Simulation summary

Formula  Space group  Functional  Result
Sr2Zn3Si  Fmmm  r2SCAN+rVV10  calculated density 4.60 g/cm³; energy above the lowest-energy combination of other phases 37 meV atom⁻¹; E$_{coh}$ per atom 2.63 eV atom⁻¹; total density of states (TDOS) at E$_F$ 0.41 per eV per atom
hexagonal Ba$_2$RhAg  P6$_3$/mmc  vdW-DF3-opt2  calculated density 5.43 g/cm³; energy above the lowest-energy combination of other phases 83 meV atom⁻¹; total density of states (TDOS) at E$_F$ 0.27 per eV per atom